WMo₂O₆ [P4₂/mnm]
functional: r2SCAN+U
ρ_calc: 7.33 g/cm^3
energy relative to competing phases: -13 meV per atom

ZnAlNOF₆ [C2/m]
functional: r2SCAN meta-GGA
calculated Eg^dir: 1.95 eV

NbBO₄ [I4₁/amd], temperature: 300, mass of: Nb, mass: 180.9
functional: Boltzmann equation in r2SCAN, with Nb's mass set to 180.9
orientation-averaged phonon thermal conductivity at 300 K from the Boltzmann transport equation using r²SCAN and a modified mass for one element: 37.26 W/m·K
lattice thermal conductivity along the most conductive direction at 300 K (BTE, r2SCAN, atomic mass of one element changed): 43.15 W/m·K
r2SCAN BTE phonon thermal conductivity κph in the direction of poorest heat conduction at 300 K, with one element assigned a different mass: 34.32 W/m·K
lattice thermal conductivity anisotropy κ_max/κ_min at 300 K with one element's mass changed (BTE, r2SCAN): 1.26
direction-averaged κL at 300 K without isotope scattering (r2SCAN phonon BTE, modified atomic mass for one element): 37.40 W/m·K
average frequency-normalised phonon broadening at 300 K from Boltzmann transport in r2SCAN with a modified mass for one element: 0.67 %

Li₁₀Au₃Ge₃Te₂ [R3m], wavelength: 633, thickness: 10
functional: r2SCAN meta-GGA
a* minus b* in the CIE L*a*b* colour space: 0.0

cerium(IV) molybdate (CeMo₂O₈) [P3̄m1]
functional: r2SCAN+rVV10
average volume per atom: 15.0 Å^3/atom

BaCa₂MgCd₅AsP₅ [Cm]
functional: HSE06 hybrid DFT
calculated Eg^dir: 1.54 eV
bandgap calculated with spin–orbit coupling (SOC): 1.50 eV

Bi₂OSe₂ [P4/nmm]
functional: r2SCAN+rVV10
ρ_calc: 8.22 g/cm^3
energy relative to competing phases: 31 meV per atom
atomization energy per atom: 3.39 eV/atom

Re₆RuOs [P6̄m2]
functional: HSE06 hybrid DFT
average volume per atom: 14.3 Å^3/atom

AcHO [F4̄3m]
functional: HSE06 hybrid DFT
calculated Eg^dir: 5.04 eV

In₃GaO₆ [R3], carriers: electrons
functional: PBEsol, with HSE06's band energies
relative contribution of acoustic phonons to the resistivity for conduction electrons, to the nearest 5 per cent: 5 %
HSE06 electron DOS effective mass: 0.22 m0

CsAu₅Ga₈(010) surface [Cmmm]
functional: r2SCAN+rVV10
WF: 2.69 eV

W₂Se₃S [P6₃/mmc]
functional: r2SCAN+rVV10
ρ_calc: 8.79 g/cm^3
energy relative to competing phases: 1 meV per atom
atomization energy per atom: 5.35 eV/atom